[r²SCAN+rVV10] pristine (100) surface of TiN, reaction Hthd → thd* + H* (by O-H scission, with the H going to the surface's N; Hthd = 2,2,6,6-tetramethyl-3,5-heptanedione (enol)), 1.78 nm² cell: H–N bond length of the newly formed bond in the product = 1.03 angstrom
[r²SCAN+rVV10] bare β-Si3N4(0001), reaction MeOH → OMe* + H* (dissociative adsorption), 1.50 nm² cell: new H-N bond length in the product = 1.02 angstrom, new O-Si bond length in the product = 1.63 angstrom